Calculated properties

TiGd₂O₅ (space group C2/c), (310)-oriented surface by r²SCAN (remark: the crystal distorts in a learned potential) -> semi-local DFT electron affinity (EA) 2.65 eV, depth of the valence band maximum below the vacuum level in semilocal DFT 6.02 eV
MgZn10Al18HfO40 (space group C2/m) by HSE -> calculated band gap 3.42 eV